Computed values

## the gas-phase dissociative electron attachment e⁻ + InH2(NHtBu) → InH(NHtBu)⁻ + H
PBE0-D3(BJ)//ωB97X-D3(BJ) results
remark: not checked against measurements
minimum energy thermochemically required for the reaction at 0 K: 1.39 eV

## Re cluster with 6 atoms on W(110), not reacted with the substrate
PBEsol results
remark: the same calculation in r2SCAN+rVV10 missed its lab check
energy of the heaped or upright form less the flat-lying form: 1.22 eV

## the gas-phase reaction TiI4 → TiI3 + I
ωB97M-V//PBE0-D3(BJ) results
remark: not checked against measurements; unsure, as CCSD(T) disagrees
heat of reaction, ΔH, at 298 K: 189.7 kJ mol⁻¹

## amorphous CaMgSi2O6, reaction Ca-O + H2O → Ca-OH + H-O of one molecule with one Ca-O bond, at one 2.45 Å bond picked for a low transition state and for a low product, with the attacked Ca bonded to 5 O, and the leaving O to 1 Si, 1 Mg and 1 Ca at angles of 98° and 137° to the bond, in the product
r2SCAN+rVV10 results
remark: a learned potential made the glass; other bonds change too
Ca–O distance (attacked atom to leaving atom): 3.27 Å
Ca–O_mol distance at the attacked Ca: 2.24 Å
distance between the O of the molecule and the transferred H: 3.03 Å
d(O_leaving–H_transferred): 0.98 Å

## GaN (P63mc) with Si on 2.78% of the N sites (1.2×10²¹ cm⁻³), periodic array of neutral dopants, at the undoped r2SCAN lattice, no spin-orbit coupling
LAK on r2SCAN geometries results
remark: not checked against measurements; the valence band edge is ill-defined
theoretical mean energy of the second-lowest majority-spin impurity band in the gap (above the valence band edge): 0.71 eV
theoretical bottom of the second-lowest majority-spin impurity band in the gap (above the valence band edge): 0.61 eV
theoretical top of the second-lowest majority-spin impurity band in the gap (above the valence band edge): 0.950 eV
filling of the second-lowest majority-spin impurity band in the gap: 100 %
share on Si of the second-lowest majority-spin impurity band in the gap: 22 %
projected weight on the silicon dopant's neighbours of the second-lowest majority-spin impurity band in the band gap: 25 %

## monoclinic ZrO2(001) with a bridging hydroxyl coverage of 7.5 OH/nm², reaction O-H* + AlEt3 → O-AlEt2* + C2H6 (first ligand exchange), surface supercell of 1.07 nm²
transition-state theory on HSE06-D3(BJ)//r2SCAN+rVV10 results
remark: r2SCAN+rVV10 missed its lab check on barriers
log10 of the surface reaction rate constant in s⁻¹, starting from the adsorbed state, at 100 °C: 9.0
log10 of the surface reaction rate constant in s⁻¹, starting from the adsorbed state, at 200 °C: 9.7
log10 of the surface reaction rate constant in s⁻¹, starting from the adsorbed state, at 300 °C: 10.2
log10 of the surface reaction rate constant in s⁻¹, starting from the adsorbed state, at 400 °C: 10.5

## a free-standing (101) film of 8 cation layers cut from polar orthorhombic (Pca21) HfO2, polar axis c, with 5 H2O taken up on each face per 36 Å² cell
r2SCAN+rVV10 results
remark: not checked against measurements; it may have no barrier to the lower form; only metastable
cation layer 1–2 spacing (numbering from the +P face): 1.685 Å
cation layer 2–3 spacing (numbering from the +P face): 1.846 Å
cation layer 3–4 spacing (numbering from the +P face): 1.848 Å
cation layer 4–5 spacing (numbering from the +P face): 1.830 Å
cation layer 5–6 spacing (numbering from the +P face): 1.840 Å
cation layer 6–7 spacing (numbering from the +P face): 1.822 Å

## elementary step Ta(NH3)I2(ad) → TaI2(ad) + NH3(ad) on ε-TaN(10-11) terminated by N atoms
r2SCAN+rVV10//rev-vdW-DF2 results
remark: this method puts whole depositions too far uphill
reaction energy with each species adsorbed separately: -0.21 eV

## Mo2N(001) slab (β phase, Mo/N termination) with MoO(NH)Cl4 adsorbed
rev-vdW-DF2 results
net QTAIM charge on the adsorbate: -2.38 e
adsorption-induced work function change at a coverage of one adsorbate per 1.08 nm²: 1.18 eV
highest harmonic vibrational frequency of the adsorbate: 3357 1/cm

## cubic aluminum (Fm-3m), randomly distributed O interstitials, 2.9 for every 100 atomic sites of the perfect crystal
PBEsol results
root mean square deviation (RMSD) of atomic positions from the lattice sites: 0.06 Å
largest principal strain against the perfect crystal at equal volume (in any cell, uncertain by up to 2 points): 0.5 %
average CN (interstitial–Al): 4

## β-gallium oxide, tungsten dopant on a gallium site, 6-fold O-coordinated Ga site, mean distance 2.00 Å, total magnetic moment 2 μB for q = +1 and 3 μB for q = 0
HSE06 results
remark: the host also self-traps holes; such energies were too low in their lab check
classical (Franck-Condon) emission energy for radiative hole capture at charge 0: 3.04 eV

## otherwise H-passivated Si(001)-2×1 surface with rebonded SB steps, reaction Si2Cl6(g) → Si2Cl5* + Cl* (dissociative adsorption) at two neighbouring rebonded atoms at a step's foot (bare Si and bare Si), surface supercell of 4.73 nm²
RPBE//r2SCAN+rVV10 results
remark: not checked against measurements
reactant adsorption energy (negative if bound): 0.12 eV
ΔE_rxn from the separated reactants to the product: -1.63 eV

## C (Fd-3m), Ag on C's site, neutral, 3 unpaired electrons, 1e20 defects/cm³
PBEsol (partly with r2SCAN force constants) + T-matrix and Boltzmann transport results
remark: the same calculation in r2SCAN missed its lab check; leaves out scattering by the defect's spin or reorientation; from a small supercell, whose images affect the defect strongly
average mass-only phonon-defect scattering rate at 4 THz: 5.0 ns⁻¹
average mass-only phonon-defect scattering rate at 6 THz: 79 ns⁻¹
average mass-only phonon-defect scattering rate at 8 THz: 860 ns⁻¹
average mass-only phonon-defect scattering rate at 12 THz: 110 ns⁻¹
average mass-only phonon-defect scattering rate at 16 THz: 61 ns⁻¹
average mass-only phonon-defect scattering rate at 24 THz: 80 ns⁻¹

## Al(N(CH3)2)2I adsorbed on Al-terminated Al3Ta(110)
rev-vdW-DF2 results
shortest Al–Ta bond length between adsorbate and surface: 2.80 Å
nearest-neighbor distance from adsorbate Al to surface Al: 2.84 Å
shortest N–Al bond length between adsorbate and surface: 2.03 Å
d_Al–N of the adsorbed species: 2.02 Å
d_C–N of the adsorbed species: 1.48 Å
d_Al–I of the adsorbed species: 2.65 Å

## fluorinated wurtzite ZnO(10-10) with 11.9 F/nm², reaction Zn* + F* + HCl(g) → ZnCl* + HF(g) at a top Zn atom (originally bonded to 4 F and 1 O), cell area 1.34 nm²
r2SCAN+rVV10 results
remark: not checked against measurements; the surface is metastable, as it has a lower form
ΔE of ligand uptake: -0.58 eV

## AlN(10-10) passivated with one NH2 group on every outermost Al and one H atom on every outermost N, band of the Al-N stretch of NH2 bonded to Al and Hf (one mode per cell) at the reacting site after the step N-H* + HfCl4 → N-HfCl3* + HCl, simulation cell of 0.9 nm²
r2SCAN+rVV10 results
remark: noisy force constants; the product may have lower forms
bond-parallel Cartesian force constant k_∥ between the two bonded atoms: 9.6 eV/Å²

## pseudomorphic Co on Pt(111)
PBEsol results
remark: the same calculation in r2SCAN+rVV10 missed its lab check on wetting
wetting energy per atom for monolayer 1 (relative to unstrained bulk metal, negative if wetting is favorable): 0.47 eV
differential formation energy per atom of monolayer 2 (reference: unstrained bulk metal): 0.12 eV
differential formation energy per atom of monolayer 3 (reference: unstrained bulk metal): 0.37 eV
change in surface free energy from the first ML at 0 K, with the metal chemical potential set to the bulk metal: 1.13 J/m^2
cohesive energy per atom of the first monolayer on the substrate, including film–substrate bonding, vs. free atoms (positive = bound): 5.35 eV
burial energy per atom of the first monolayer, below the substrate's top layer: -0.72 eV

## gas-phase reaction AlMe2I → AlMe2 + I
PBE0-D3(BJ) results
Al-L bond length in the reactant (L = leaving ligand, bound through I): 2.496 Å
summed Wiberg-Mayer bond order to the departing ligand: 1.08
relaxed force constant of the dissociating bond: 155 N/m
Bader charge of the leaving ligand in the reactant: -0.78 e
electronic dissociation energy to frozen fragments: 393 kJ mol⁻¹

## thermal ALD of TiSi2 films on a (021)-oriented, Si-terminated C49-TiSi2 substrate (axes a < c < b) by successive exposures to TiI4 and SiH2I2, doses: 10 Pa for 2 s then 100 Pa for 10 s, with 5 s purges
a mean-field microkinetic model on r2SCAN+rVV10//rev-vdW-DF2 (worse than guessing on published processes) results
remark: this model missed its lab check; no growth of TiSi2; that may be false, as this functional puts deposition too far uphill
net Si growth per cycle at 300 °C: -0.020 atoms/nm²
net Ti growth per cycle at 300 °C: -0.0099 atoms/nm²

## monoclinic (P21/c) ZrO2 with Y on 6.25% of the cation sites and compensating vacancies on 1.56% of the O sites, with the dopants filling adjacent cation planes in turn, normal to the polar phase's c axis, stress-free, Zr30Y2O63 cell
r2SCAN+rVV10 results
remark: not checked against measurements
K_VRH: 180 GPa
shear modulus (Voigt–Reuss–Hill average): 87 GPa

## hydrogen interstitial defect in a-In-Zn-O, In/Zn = 2/1, Fermi level at the conduction band edge, relative to ½H2
DD-PBE0 results
remark: a learned potential made the glass; not checked against measurements
root-mean-square deviation of the formation energy from its site average, charge +1: 0.23 eV

## hexagonal Li-Lu-Sn compound LiLuSn (P6_3mc), cell and coordinates from the r²SCAN meta-GGA
r2SCAN + Boltzmann transport with a constant mean free path results
remark: this method missed its lab check; a component's sign depends on the scattering that is assumed; the bands' parts of the mean Hall coefficient nearly cancel, so unequal scattering could change even its sign
normal Hall coefficient at 295 K (low field along a, negative for n-type conduction): -1.69 ×10⁻¹⁰ m³/C
normal Hall coefficient at 295 K in a weak magnetic field parallel to c (negative for n-type conduction): 5.30 ×10⁻¹⁰ m³/C
direction-averaged ordinary low-field Hall coefficient R_H at 295 K (negative for electrons): 0.641 ×10⁻¹⁰ m³/C

## CH3C(CH2)CH3 on Cu(111)
rev-vdW-DF2 results
ZPE change on adsorption: 0.01 eV
net QTAIM charge on the adsorbate: 0.03 e
adsorption-induced work function change at a coverage of one adsorbate per 0.9 nm²: -0.84 eV
highest harmonic vibrational frequency of the adsorbate: 3102 1/cm

## a regular Si-O bond near the interface of amorphous HfO2 on amorphous SiO2, 1.3 Å into the amorphous SiO2 from interface 1, total charge 0, reaction: Si-O + a free H atom → Si• + H-O
RPBE results
remark: one path at one site in one model; the bonds that change differ from those named; an end point may not be fully relaxed; not checked against measurements
energy of the initial state relative to the neutral site alone and a free H atom: 0.26 eV